{"compound": "intermetallic SrIr₂Al₁₀", "space_group": "Cmcm, No. 63", "method": "DFT-r2SCAN", "states at the Fermi level [per eV per atom]": 0.14}
{"compound": "intermetallic ScPd₈Ga₂", "space_group": "C2/m, No. 12", "method": "DFT-r2SCAN", "states at the Fermi level [per eV per atom]": 0.39}